Simulation summary

formula  space group  system  method  remark  result
HfTiSe2Te2  P3m1  -  PBEsol+DMFT  -  largest lasting moment of a d shell in the paramagnet 0.090 μB; largest instantaneous moment of a d shell 1.494 μB; mass enhancement of the quasiparticles 1.111
SnSi2C  R3m  -  SevenNet-l3i5 (machine-learned potential)  -  highest zone-centre vibration of the computed cell 778.6 cm⁻¹
Sr2CuPdAl6  Amm2, No. 38  -  HSE06  -  density of states within about 0.4 eV of the Fermi level 0.340 states/eV per atom; highest zone-centre vibration of the computed cell 312.5 cm⁻¹; energy of mixing from SrPdAl3 and SrCuAl3 in the I4mm structure -0.932 meV/atom
wolframite-type ScTaO4  P2/c  +1% uniaxial strain along [100]  r²SCAN+D3(BJ)  -  static dielectric constant 21.9
Nd2PtCu  Amm2, No. 38  -  PBEsol  -  formation energy -0.51 eV/atom
Ti2Cu2Si2AsP  P4mm, No. 99  -  PET-OMat-S (machine-learned potential)  -  shear modulus (Hill average) 68.85 GPa; Young's modulus (Hill average) 174.2 GPa; elastic constant C11 218.2 GPa; elastic constant C12 102.5 GPa; elastic constant C13 78.38 GPa; elastic constant C33 170.6 GPa
Mg2Zn4S5Se  P3m1  -  r2SCAN  -  lowest optical phonon at the zone centre (negative if imaginary) 37.55 cm⁻¹; mean electronic relative permittivity 4.963; long-wavelength refractive index (mean over directions) 2.228; birefringence (extraordinary less ordinary index) -0.032
Ti3HfCN3  I4mm  -  vdW-DF  -  density of states within about 0.2 eV of the Fermi level 0.362 states/eV per atom
AgAuBi2O4  C2/m, No. 12  -  PBEsol  -  longitudinal speed of sound in a polycrystal 3.137 km/s; transverse speed of sound in a polycrystal 1.445 km/s; elastic Debye temperature 185.8 K
MgZn3O4  P3m1  +1.5% uniaxial strain along [0001]  CHGNet 0.3.0 (machine-learned potential)  -  volume 12.4 Å³/atom
AuInS2  R-3m, No. 166  -  PBEsol  without LO-TO splitting  highest zone-center phonon frequency 420 cm-1
Cu2InGaSe4  I-4, No. 82  -  PET-OMat-S+D3(BJ) (machine-learned potential)  -  lowest optical phonon at the zone centre (negative if imaginary) 48.89 cm⁻¹